According to DFT (r2SCAN), WB6 (Pmmm, #47) has a mass density of 7.29 g/cm³, a decomposition energy ΔEd (compound minus competing phases) of 274 meV per atom, a cohesive energy Ec of 6.35 eV atom⁻¹ and a D(EF) of 0.11 per eV per atom.